1. Zn(C5H14N2)Cl2 (solid, SMILES for C5H14N2: CN(C)CCCN), molecular crystal, space group P21/c, Z = 8 in the primitive cell: rev-vdW-DF2 mean Zn-Cl bond length 2.255 Å, mean Zn-N bond length 2.062 Å, shortest intermolecular Cl-H contact 2.28 Å, shortest intermolecular H-H contact 2.07 Å, shortest intermolecular Cl-N contact 3.28 Å, shortest intermolecular Zn-N contact 3.78 Å